DFT results

Crystal, Symmetry, System, Theory, Remark, Result
a-InGaZnO (In:Ga:Zn = 3:1:2), -, "O atom (bonded to 1 In and 2 Ga; 3.21 Å from the defect) at interstitial H (charge +1; as a hydroxyl; nearest metals Zn at 2.4 Å, Zn at 2.5 Å, Zn at 2.7 Å, Zn at 2.8 Å and Ga at 3.1 Å)", r2SCAN, such values missed their lab check; a learned potential made the glass, C_Q(¹⁷O) 5.69 MHz; ηQ 0.38
"interstitial Cu near the SiO2/Si0.75Ge0.25(001) interface, with the Si0.75Ge0.25 strained to Si", -, "2.3 Å into the Si0.75Ge0.25 from interface 2, bonded to 1 Ge + 5 Si at charge +1", TASK, one site in one model; shallow levels aren't counted, stable charge state across the Si0.75Ge0.25 band gap 1 e
gas-phase dissociative ionization e⁻ + TeCl(NMe2) → TeCl + NMe2⁺ (rearranged) + 2 e⁻, -, -, PBE0-D3(BJ)//ωB97X-D3(BJ), not checked against measurements, reaction threshold energy from thermochemistry at 0 K 7.79 eV
the reaction Ru(Me-amd)2(CO)2* → Ru(CH3NC(CH3)NCH2)(Me-amd)(CO)2* + H* on Ru(0001) precovered with 15.7 Zn per nm², -, "1.59 nm² cell, Me-amd: N,N'-dimethylacetamidinate", r2SCAN+rVV10//rev-vdW-DF2, the same calculation in rev-vdW-DF2 missed its lab check on clean surfaces' barriers, energy barrier for the surface reaction from the adsorbed initial state 1.28 eV; apparent activation energy relative to the gas-phase reactant 0.51 eV
fluorite CaF2, -, "H_i, charge +1, D2h symmetry, local vibrational mode: the highest of 3, an asymmetric F-H-F stretch", HSE06 at r2SCAN's lattice, "rough, as the stretch pulls hard on its neighbours", harmonic vibrational wavenumber 1697 cm-1
N vacancy near the interface of SiO2 on the polar faces of Al0.25Ga0.75N, -, "5.8 Å deep in Al0.25Ga0.75N from interface 2, the N-polar (000-1) face of Al0.25Ga0.75N in contact with SiO2, coordinated by 2 Al and 2 Ga", HSE06, one site in one model; shallow levels aren't counted; includes a wider rearrangement of the stack, most stable defect charge state with the Fermi energy at the valence-band maximum of Al0.25Ga0.75N 3 e; stable charge q at the Al0.25Ga0.75N conduction-band edge Fermi level position -1 e
low-density amorphous InGaZnO4 (5.24 g/cm³), -, "O atom (of a hydroxyl; neighbours Ga at 1.94 Å (which has 4 O), Zn at 2.11 Å (4 O), In at 2.24 Å (6 O); H at 0.974 Å; 0.97 Å from the defect) at interstitial H (charge +1; as a hydroxyl; nearest metals Ga at 2.3 Å, Zn at 2.6 Å, In at 2.6 Å, Zn at 3.1 Å and Zn at 3.4 Å), broadened by 1 eV, energy scale aligned to the experimental peak of ZnO", r2SCAN with a full core hole, not checked against measurements; a learned potential made the glass, O K-edge σ_abs at peak 1 of 2 2.08 Mb; oxygen K-edge photoabsorption cross section at peak 2 of 2 0.67 Mb
Ni3Si, Pm-3m, "Bi dissolved, chemical potentials bounded by the elemental phases or spontaneous vacancy formation, competing compounds not considered", RPBE on r2SCAN geometries, the same calculation in r2SCAN missed its lab check; this route is in doubt, "activation energy for Ni-vacancy-mediated diffusion at equilibrium under Ni-rich conditions, referenced to the most stable site 4.36 eV; Si-rich equilibrium activation enthalpy of diffusion via V_Ni, with its most stable site as the zero of energy 1.52 eV"